With DFT (r2SCAN), we obtain for a neutral selenium antisite on the palladium site (next to 4 Se and 2 Te) in Pd2TeSe3 [No. 7] (24-atom cell) an electronic DOS in a window of about ±0.4 eV centered on the Fermi energy of 0.525 states/eV per atom. With r²SCAN+SOC, we obtain for a (10-10)-oriented ZrSc2N3 surface [No. 164] (8.3 Å film) an electronic DOS in a window of about ±0.2 eV centered on the Fermi energy of 0.355 states/eV per atom. With optB88-vdW, we obtain for a (010)-cut slab of Zn5Ni2La (about 7 Å thick (on the ordered crystal's own axes)) a work function Φ of 4.0 eV. Calculations on a substitutional phosphorus impurity at the sulfur site in Lu2S2Te [No. 71] (1 in 10) with MGGAC yield a calculated widest band gap in the vicinity of the Fermi level of 1.647 eV and a calculated gap between the highest occupied and lowest unoccupied levels of 0.305 eV. Calculations on a neutral N vacancy (next to 5 Ti and 1 V) in ZrTi4VN6 [P1] (36-atom cell) with DFT (r2SCAN) yield a mean radial displacement of the defect's first coordination shell (positive outward) of 0.101 Å and a maximum atomic displacement in the host lattice of 0.120 Å. Calculations on a (110)-oriented Z-phase CrNbN surface (10.6 Å film) with optB88-vdW (remark: doubtful: it includes the strain energy of another functional's geometry) yield a γ_surf of 2.3 J m-2. With OFR2, we obtain for a substitutional boron impurity at the phosphorus site in PdBaP [No. 198] (1 in 16) (remark: doubtful: it includes the strain energy of another functional's geometry) a substitution energy of 2.3 eV. With MACE-MPA-0 (machine-learned potential), we obtain for WSc6Sb2 [No. 189] a C44 of 46.31 GPa, a ν (Hill average) of 0.269, a speed of sound (longitudinal, polycrystalline) of 4.271 km/s, an isotropic aggregate VS of 2.400 km/s and a Debye temperature from elastic wave velocities of 280.4 K. Calculations on Ga2Sc6O [No. 225] with DFT (r2SCAN) yield an electronic DOS in a window of about ±0.4 eV centered on the Fermi energy of 0.977 states/eV per atom, a VRH shear modulus G of 44.46 GPa, a Young's modulus E in the Hill approximation of 113.8 GPa, a C11 of 127.1 GPa, a C12 of 65.35 GPa and a C44 of 56.75 GPa. Calculations on a substitutional chlorine impurity at the fluorine site in VHfF6 [No. 225] (16.7% Cl) with LDA+U yield a total magnetic moment per cell of 3 μ_B and a maximum site-projected spin moment of 2.247 μ_B. Calculations on a neutral Sn vacancy (5-fold site) in Sr2Pd4Sn3As [P-4m2] (30-atom cell, from the pure elements) with DFT (r2SCAN) (remark: doubtful) yield a defect formation enthalpy ΔHf of 2.0 eV. With AM05, we obtain for FeCoPd2P2 [P-4m2] an electronic DOS in a window of about ±0.4 eV centered on the Fermi energy of 0.591 states/eV per atom. Calculations on a neutral missing scandium atom (next to 2 Al, 4 In and 6 Sc) in AlIn2Sc5 [No. 139] (32-atom cell) with DFT-LDA yield an electronic DOS in a window of about ±0.4 eV centered on the Fermi energy of 1.191 states/eV per atom. Calculations on an ultrathin sheet of Ga3In3S2Te4 [No. 8] (1 layer) with rVV10 yield an EA of 4.4 eV. With DFT (r2SCAN), we obtain for a neutral missing yttrium atom in NiHfY [No. 129] (24-atom cell) an electronic DOS in a window of about ±0.4 eV centered on the Fermi energy of 0.910 states/eV per atom. Calculations on an ultrathin sheet of SnPdSe4 with HISS yield a VBM depth below vacuum of 6.5 eV.